Simulation summary

RhSi (space group Pnma), free-standing 1.91 nm thick (001) film, 24 atomic layers, both faces Si-terminated and cut 0.93 Å above the next Rh layer by PBEsol + non-self-consistent spin-orbit coupling on rescaled r2SCAN geometries => density of states at the Fermi level 0.293 states/(eV atom)
bare Ru(0001), band of the symmetric N-C stretch of CH3 bonded to N (4 modes per cell) at the reacting site after the step Hf(NMe2)4 → Hf(NMe2)3* + NMe2*, 1.0 nm² cell by DFT (PBEsol) (remark: such values missed their lab check in r2SCAN+rVV10; the product may have lower forms) => harmonic wavenumber (intensity-weighted mean) 954 cm-1
a-In–Ga–Zn–O with cation ratio In:Ga:Zn = 1:4:1, O atom (neighbours Ga at 1.85 Å (which has 5 O), Ga at 2.00 Å (6 O), In at 2.13 Å (6 O); 2.84 Å from the defect) at interstitial H (charge -1; as H on metal; nearest metals Ga at 1.5 Å, Ga at 2.6 Å, Ga at 2.6 Å, In at 2.9 Å and Zn at 3.2 Å) by LAK on r2SCAN geometries (remark: such values missed their lab check; a learned potential made the glass; usually not the lowest form at this charge; includes a lasting rearrangement of the glass) => quadrupole coupling C_Q of ¹⁷O 4.27 MHz, field-gradient asymmetry η 0.88
aqueous conversion of [Cu(C10H13N2O8)(H2O)]²⁻ (distorted tetrahedral, singlet, ligand bound by 1 amine N and 2 carboxyl O, protonated at amine N) to [Cu(C10H13N2O8)]²⁻ (tetrahedral, singlet, ligand bound by 1 amine N and 3 carboxyl O, protonated at amine N), balanced by liquid water; ligand, in any protonation state: ethylenediaminetetraacetate by r2SCAN-D4/SMD//B3LYP-D4 with no outer waters (remark: not checked against measurements) => standard Gibbs energy change at 25 °C 2.2 kJ/mol
corundum (alumina), complex formed by aluminum-site magnesium and oxygen-site nitrogen, charge +3, C1 symmetry, local vibrational mode: the highest of 2 by r2SCAN meta-GGA (remark: its lab check passed, but had no case like this) => harmonic wavenumber 1122 cm-1, harmonic wavenumber (¹⁵N in place of ¹⁴N at the defect's N) 1098 cm-1
Si(111), with one H on each top Si atom, then modified (added HF: 2.6 per nm²), recoil ejection of F from the surface, kick along the outward normal to the F atom, which has 1 F-Si bond to the surface and is outermost, 1.15 nm² cell at 0 K, one trajectory after a recoil of 4.881 eV, the departing fragment being the kicked atoms with any ligands that hung on them, less any that have broken away by r2SCAN molecular dynamics => magnetic moment within the departing fragment's atomic spheres (at 7.88 fs) 0.00 μB, magnetic moment within the departing fragment's atomic spheres (at 16.75 fs) 0.00 μB, magnetic moment within the departing fragment's atomic spheres (at 33.25 fs) 0.00 μB, magnetic moment within the departing fragment's atomic spheres (at 55.75 fs) 0.04 μB, magnetic moment within the departing fragment's atomic spheres (at 142.75 fs) 0.06 μB
a-In–Ga–Zn–O with cation ratio In:Ga:Zn = 1:2:1, O atom (bonded to 2 Ga and 1 Zn; to 2 Ga and 2 Zn without the defect; 1.80 Å from the defect) at an O vacancy holding two H (charge +2; as one H on metal and a hydroxyl; the missing O was bonded to 2 Ga and 1 Zn; nearest metals Ga at 1.6 Å, Zn at 2.7 Å, Ga at 2.8 Å, Ga at 2.8 Å and Ga at 3.1 Å) by LAK on r2SCAN geometries (remark: such values missed their lab check; a learned potential made the glass; the sign means little, as η is near 1) => quadrupole coupling C_Q of ¹⁷O -3.65 MHz
O-transfer step from adsorbed CHCHCCHCHCHCO to the Rh(100) surface, CHCHCCHCHCHCO* → CHCHCCHCHCHC* + O* by rev-vdW-DF2 (remark: this method missed its lab check) => activation barrier from the adsorbed reactant 1.49 eV
clean Si(001)-(2×1) surface, εxx = εyy = +3.0%, neutral Bi atom on Si's site, lateral cell area of 2.51 nm² by r2SCAN+rVV10 (remark: this method missed its lab check; a bare dimer is flat rather than buckled in some state; a structure isn't fully relaxed; includes a rearrangement of the surface; on this stretched face a flat dimer may be lower; the reference has a trapped carrier, so it depends on that one's depth) => segregation energy from the ninth atomic layer to the third atomic layer (under a dimer row) (negative if favourable) -0.11 eV
reaction Co(tmeda)Cl2* → Co(CH3N(CH2)CH2CH2N(CH3)CH3)Cl2* + H* on Si-terminated CoSi2(111) precovered with 2.7 N(CH3)2 per nm², 1.49 nm² cell, tmeda: tetramethylethylenediamine by harmonic transition-state theory on optB88-vdW//rev-vdW-DF2 (remark: the same calculation in rev-vdW-DF2 missed its lab check on clean surfaces' barriers; may be too fast, as any rise to the separated fragments isn't counted; further bonds break past the saddle) => log10 of the reaction probability per collision from the gas (300 °C, if the layer doesn't block it) -7.0
amorphous In-Zn-O with In:Zn = 2:1, O atom (bonded to 3 In; 2.80 Å from the defect) at an O vacancy with one H 2.7 Å away (charge -1; as H on metal; the missing O was bonded to 3 In and 1 Zn; the metals nearest to the vacant site are In at 1.5 Å, In at 2.1 Å, Zn at 2.2 Å, In at 2.4 Å and In at 3.7 Å) by HSE06 on r2SCAN geometries (remark: such values missed their lab check; a learned potential made the glass; it may ionize in a larger cell; metals trap two of the electrons, and in HSE06 such forms are almost never as stable as charge +1) => quadrupole coupling C_Q of ¹⁷O 4.23 MHz
HfO2:(Sc,V) in the polar Pca2₁ phase, on 6.25% and 6.25% of cation sites respectively, σ = 0, Hf28Sc2V2O64 SQS (one configuration), monodomain, direction 1 = longest axis, direction 3 = +P defined from the fluorite structure by r2SCAN+rVV10 (remark: not checked against measurements; uncertain, as one strain is very soft) => piezoelectric constant d33 -3.4 pm/V, piezoelectric constant d31 -15.8 pm/V, piezoelectric constant d32 -3.4 pm/V, piezoelectric constant d15 -5.7 pm/V, piezoelectric constant d24 7.1 pm/V
O-vacancy defect near the interface between Al2SiO5 and GaN(0001), 1.1 Å into the amorphous Al2SiO5 from interface 2, the N face, (000-1), of GaN against Al2SiO5, total charge 0, reaction: among the atoms of the O vacancy + H2, a step that breaks Al-Si and H-H and forms Al-H, Al-H, Al-H, O-Si and Si-H by HISS (remark: one path at one site in one model; a more direct path may be much lower; not checked against measurements) => forward barrier 2.06 eV, reverse barrier 2.31 eV
ligand dissociation step CpHf(N(CH3)2) → Hf(N(CH3)2) + Cp on HfN(100) (Hf/N-terminated, all species adsorbed) by rev-vdW-DF2 (remark: this method puts whole depositions too far uphill) => reaction energy (each species adsorbed separately) 1.35 eV
surface-hydroxylated m-ZrO2(-111) (4.5 OH_br/nm²), Hf atom (in C16H41HfN4; bonded to 4 N, and to O of the surface) of reacted Hf(NEt2)4 (turned into C16H41HfN4 (with H from the slab, on O)), coverage = 0.56/nm2 by HSE06 ΔSCF on r2SCAN+rVV10 geometries (remark: not checked against measurements; other products may be lower; less sure for a transition metal in a compound) => core-level Hf 4f7/2 binding-energy shift (relative to Hf bonded to 4 N in gaseous Hf(NEt2)4) 0.02 eV
pristine monoclinic HfO2(-111), surface Hf atom (bonded to 6 O, and to O of the adsorbate; 0.9 Å below the adsorbate-free surface's top heavy atom; one of 3 alike) beside reacted dicobalt hexacarbonyl tert-butylacetylene (rearranged), coverage = 0.76/nm2 by r2SCAN on r2SCAN+rVV10 geometries (remark: other products may be lower) => Bader charge of Hf (ground state) 2.65 e, range of the initial-state Hf 4f7/2 shifts over the like atoms (highest less lowest) 0.17 eV
C diffusion along the Σ17 (530)[001] symmetric tilt grain boundary in bcc Mo by r2SCAN meta-GGA (remark: this method missed its lab check) => activation energy including any defect formation (along [001]) 1.90 eV, activation energy including any defect formation (along [3-50]) 1.90 eV, activation energy in the easiest direction minus the bulk's 0.59 eV, activation energy in the easiest direction minus the bulk's, plus the segregation energy -1.68 eV
the reaction Cu(CF3C(O)CC(CF3)O)(hfac)* → Cu(hfac)* + CF3C(O)CC(CF3)O* on Al/Cu-terminated η2-CuAl(001) (axes b < c < a), hfac: hexafluoroacetylacetonate by optB88-vdW//rev-vdW-DF2 (remark: this method puts whole depositions too far uphill) => reaction energy (each species adsorbed separately) -0.61 eV
zincblende indium arsenide, indium-site gold, charge-neutral, N↑ − N↓ = 2 by HSE06 hybrid DFT (remark: from a small supercell, whose images affect the defect strongly) => distance from Au to As (the nearest As) 2.54 Å, stretching force constant between Au and As (the nearest As) 4.0 eV/Å², distance from Au to As (the 2nd to 4th nearest As) 2.55 Å, stretching force constant between Au and As (the 2nd to 4th nearest As) 3.3 eV/Å²
shorted capacitor of polar (Pca21) Hf0.5Zr0.5O2 (001) on Ti-ended TiN(111) and under Pd(111), 8 cation planes thick, ordered alloy, rock-salt TiN and fcc Pd strained to fit the film, abrupt single-domain model, polarization counted from cubic fluorite, polarized toward the top interface by HSE06 band edges on the r2SCAN+rVV10 line-up (remark: this method missed its lab check; the top electrode is strained by up to 5.4%) => electron barrier (interface that the polarization points away from) 1.65 eV, electron barrier (interface that the polarization points toward) 3.84 eV, hole barrier (interface that the polarization points away from) 4.20 eV, hole barrier (interface that the polarization points toward) 2.01 eV
an intermediate of the gas-phase ligand exchange Ta(N(CH3)2)5 + SiH2Cl2 → Ta(N(CH3)2)4Cl + SiH2ClN(CH3)2, singlet, with both the old and the new bonds by ωB97X-D3(BJ) => Si-N distance (bond that the reaction forms) 1.94 Å, Si-N Mayer bond order (bond that the reaction forms) 0.68
AlAs (space group F-43m), in compression along [110], other stresses relaxed by r2SCAN meta-GGA => distance between the Al-As neighbours that the load stretches most (at 10% compressive strain) 2.443 Å, distance between the Al-As neighbours that the load stretches most (at 12% compressive strain) 2.438 Å
β-silicon nitride, silicon-site technetium, spin state with total moment 2 μB for defect charge -5 and 1 μB for defect charge -6 by HISS (remark: an unsure charge correction; such barriers missed their lab check, and real ones can be far lower) => classical capture barrier from the configuration-coordinate curves (electron capture at charge -5) 0.08 eV, Marcus capture barrier (electron capture at charge -5) 0.08 eV
a-In–Ga–Zn–O with cation ratio In:Ga:Zn = 4:1:1, In atom (bonded to 6 O; 3.99 Å from the defect) at interstitial H (charge -1; as H on metal; nearest metals In at 1.8 Å, In at 3.1 Å, In at 3.4 Å, In at 3.5 Å and In at 3.5 Å) by r2SCAN meta-GGA (remark: not checked against measurements; a learned potential made the glass; usually not the lowest form at this charge; without the cell's charged background, about 0.2 eV higher per unit of positive charge; with the core hole its sign may differ) => initial-state In 1s binding-energy shift (relative to its element's mean in the defect-free film) 0.13 eV, initial-state In 1s binding-energy shift (relative to the same atom without the defect) -0.03 eV